Calculated properties

One impact of a neutral 25 eV Br atom on fluorinated monoclinic HfO2(-111), with 18.3 F per nm² (incident along the normal, on a line that passes 1.14 Å from F 1.0 Å above the top and 1.30 Å from Hf 0.5 Å below the top, slab at 0 K, at the moment of the greatest force on the projectile) was studied in PBEsol on r²SCAN geometries (remark: not checked against measurements; one trajectory, not a mean), where its potential energy referenced to the undisturbed surface and a distant projectile equals 10.38 eV. Within PBEsol on r²SCAN geometries, one impact of a neutral 50 eV Ne atom on bare Si(100) p(2x2) slab with tilted dimers (at normal incidence, lateral offsets 1.79 Å from Si at the top and 0.84 Å from Si 1.4 Å down from the top, surface at 0 K, at F$_{max}$ on the projectile) (remark: not checked against measurements; one trajectory, not a mean) is found to have a potential energy referenced to the undisturbed surface and a distant projectile of 14.33 eV. One impact of a neutral 50 eV Ar atom on reconstructed adsorbate-free β-Si$_3$N$_4$(0001) (0° incidence, targeted 0.1 Å from the highest atom, which is N, passing 0.10 Å from N level with the top and 1.47 Å from Si 0.6 Å under the top, 0 K slab, when the force on the projectile peaks) was studied in PBEsol on r²SCAN geometries (remark: not checked against measurements; one trajectory, not a mean), where its potential energy referenced to the undisturbed surface and a distant projectile equals 16.70 eV. One impact of a neutral 25 eV Kr atom on bare TiN(100) slab (at normal incidence, lateral offsets 1.08 Å from N at the top and 1.12 Å from Ti 0.2 Å down from the top, surface at 0 K, at F$_{max}$ on the projectile) was studied in PBEsol on r²SCAN geometries (remark: not checked against measurements; one trajectory, not a mean), where its potential energy referenced to the undisturbed surface and a distant projectile equals 11.16 eV.